{"compound": "orthorhombic MoTc3Al2B4", "space_group": "Cmcm, #63", "method": "r2SCAN", "magnetic moment per atom [μ_B/atom]": 0.00}
{"compound": "tetragonal Mn2Pt4P", "space_group": "I4/mmm, #139", "method": "r2SCAN", "magnetic moment per atom [μ_B/atom]": 0.00}
{"compound": "tetragonal Li2NiH4", "space_group": "P4/mmm, #123", "method": "r2SCAN", "magnetic moment per atom [μ_B/atom]": 0.00}
{"compound": "triclinic BaAl2SeI6", "space_group": "P1, #1", "method": "r²SCAN+rVV10", "magnetic moment per atom [μ_B/atom]": 0.00}
{"compound": "RbZn2AsTe", "space_group": "I4mm", "method": "HSE06", "magnetic moment per atom [μ_B/atom]": 0.00}
{"compound": "tetragonal Ta4RuP", "space_group": "P4/mcc, #124", "method": "PBEsol", "magnetic moment per atom [μ_B/atom]": 0.00}
{"compound": "Li2BeF4", "space_group": "Cmcm", "method": "r²SCAN+rVV10", "magnetic moment per atom [μ_B/atom]": 0.00}
{"compound": "trigonal LiCuMgS2", "space_group": "P3m1, #156", "method": "r2SCAN", "magnetic moment per atom [μ_B/atom]": 0.00}
{"compound": "tetragonal MgPt2Ga", "space_group": "P4/mmm, #123", "method": "r2SCAN", "magnetic moment per atom [μ_B/atom]": 0.00}
{"compound": "full-Heusler Ni2ZrIn", "method": "r2SCAN", "magnetic moment per atom [μ_B/atom]": 0.00}
{"compound": "orthorhombic Ca2WO5", "space_group": "Pna21, #33", "method": "r2SCAN", "magnetic moment per atom [μ_B/atom]": 0.00}
{"compound": "orthorhombic La2Pt", "space_group": "Pnma, #62", "method": "r2SCAN", "magnetic moment per atom [μ_B/atom]": 0.00}
{"compound": "Ca3Al2P4", "space_group": "C2/c", "method": "r2SCAN", "magnetic moment per atom [μ_B/atom]": 0.00}
{"compound": "monoclinic K2Mo2O7", "space_group": "P21/c, #14", "method": "r2SCAN", "magnetic moment per atom [μ_B/atom]": 0.00}
{"compound": "hexagonal ordered Ti2In0.5Al0.5C", "space_group": "P-6m2, #187", "method": "r2SCAN", "magnetic moment per atom [μ_B/atom]": 0.00}
{"compound": "RbBiO2", "space_group": "C2/c", "method": "HSE06", "magnetic moment per atom [μ_B/atom]": 0.00}
{"compound": "monoclinic KMoO3F", "space_group": "P21/m, #11", "method": "HSE06", "magnetic moment per atom [μ_B/atom]": 0.00}
{"compound": "ScBeC", "space_group": "P-6m2", "method": "r2SCAN", "magnetic moment per atom [μ_B/atom]": 0.00}
{"compound": "tetragonal Ta2O3F4", "space_group": "P4/m, #83", "method": "r2SCAN", "magnetic moment per atom [μ_B/atom]": 0.00}
{"compound": "α-AgVO3", "space_group": "C2/c, #15", "method": "r2SCAN", "magnetic moment per atom [μ_B/atom]": 0.00}
{"compound": "cubic ordered TlI0.25Br0.75", "space_group": "Im-3m, #229", "method": "r²SCAN+rVV10", "magnetic moment per atom [μ_B/atom]": 0.00}
{"compound": "RuIr3B", "space_group": "R3m", "method": "r2SCAN", "magnetic moment per atom [μ_B/atom]": 0.00}
{"compound": "cubic TiTaRu2", "space_group": "Fm-3m, #225", "method": "r2SCAN", "magnetic moment per atom [μ_B/atom]": 0.00}
{"compound": "orthorhombic ICl", "space_group": "Aem2, #39", "method": "r²SCAN+rVV10", "magnetic moment per atom [μ_B/atom]": 0.00}
{"compound": "hexagonal YBeB", "space_group": "P-6m2, #187", "method": "r2SCAN", "magnetic moment per atom [μ_B/atom]": 0.11}
{"compound": "K2NiF4", "space_group": "I4/mmm", "method": "r²SCAN+U", "magnetic moment per atom [μ_B/atom]": 0.00}
{"compound": "Lu2IrH3I2", "space_group": "Cm", "method": "r²SCAN+D3", "magnetic moment per atom [μ_B/atom]": 0.00}
{"compound": "rhombohedral Tc2BH", "space_group": "R-3m, #166", "method": "r2SCAN", "magnetic moment per atom [μ_B/atom]": 0.00}
{"compound": "corundum-type Ti2O3", "method": "r²SCAN+rVV10", "magnetic moment per atom [μ_B/atom]": 0.00}
{"compound": "BaSrO2", "space_group": "Pmmn", "method": "HSE06", "magnetic moment per atom [μ_B/atom]": 0.00}
{"compound": "orthorhombic CaTeO3", "space_group": "Pnma, #62", "method": "HSE06", "magnetic moment per atom [μ_B/atom]": 0.00}
{"compound": "hexagonal Th2PtGe2", "space_group": "P63mc, #186", "method": "r2SCAN", "magnetic moment per atom [μ_B/atom]": 0.00}